First-principles data

tetragonal iron germanide (FeGe) (P4/mmm, #123), (111) surface; r2SCAN; surface energy per unit area: 0.14 J/m2
rhombohedral Ce2Os3Si (R-3m, #166), (11-23) surface; r2SCAN; surface energy per unit area: 1.61 J/m2
orthorhombic YMnB2 (Pnma, #62), (101) surface; r2SCAN; surface energy per unit area: 1.53 J/m2
SrCaHf2O6 (Pmc21); r2SCAN+rVV10; magnetic moment: 0.00 μB per atom
LiZnGaAs2 (P-4m2), (112) surface; r2SCAN+rVV10; E_vac − E_VBM: 4.45 eV
NbW2S5Cl (Pm); HSE06+D3; theoretical E_g: 1.28 eV
Ti4IrPt3Ge4 (P-43m); r2SCAN; modulus of rigidity: 54 GPa; Young's modulus of elasticity: 147 GPa
PbTa2O6 (P-31m); r2SCAN; V/N: 14.5 Å³ per atom
trigonal Na3Ti3Mo4Si4N16 (P3m1, #156); r2SCAN; E_form: -1.09 eV/atom
trigonal Sr3Te2S (P-3m1, #164), start: r²SCAN; G₀W₀@r2SCAN; min. E_g^dir (G0W0, r2SCAN start): 3.97 eV; minimum direct gap minus fundamental gap from G0W0 on top of r2SCAN: 0.72 eV
triclinic diphosphorus trioxide (P2O3) (P-1, #2); HSE06+D3; theoretical minimum direct band gap: 1.79 eV; D_calc: 2.69 g cm⁻³; vs experiment: P2O3 (monoclinic, P21/m): density = 2.135 g/cm³
orthorhombic Nb4AlC2 (Cmcm, #63), neutral missing aluminum atom; r2SCAN; vacancy-induced change in total magnetic moment: 0.00 μ_B
monoclinic LiNi2AlO6 (C2/m, #12); r2SCAN+U+rVV10; modulus of rigidity: 55 GPa; Young's modulus of elasticity: 138 GPa
Ni2AlSn2 (P-3m1); PBEsol; modulus of rigidity: 15 GPa; Young's modulus of elasticity: 43 GPa
chalcopyrite zinc germanium arsenide (I-42d, #122); r2SCAN; D_calc: 5.30 g cm⁻³; energy above the lowest-energy combination of other phases: -61 meV/atom; crystal binding energy relative to isolated atoms: 3.00 eV/atom; vs experiment: density = 5.26 g/cm³ (298 K, pycnometry)
Zr2OsPd2Cd2 (I4/mmm), (001) surface, slab: large; r2SCAN; DFT-r2SCAN CO adsorption energy: -0.21 eV